DFT results

r²SCAN on r²SCAN+rVV10 geometries predicts that a surface Ta atom (bonded to 10 Ta, and to 2 C and Pt of the adsorbate; 0.1 Å above the adsorbate-free surface's top heavy atom; one of 2 alike) beside reacted Pt(MeCp)Me3 (split into C8H13Pt (on Ta) and CH3 (on Ta)) on pristine Ta(110) (adsorption density 0.81 nm⁻²) (remark: other products may be lower) has a ground-state QTAIM charge of Ta of 0.48 e and a Bader charge on core-ionised Ta, counting the hole's positive charge of -0.25 e.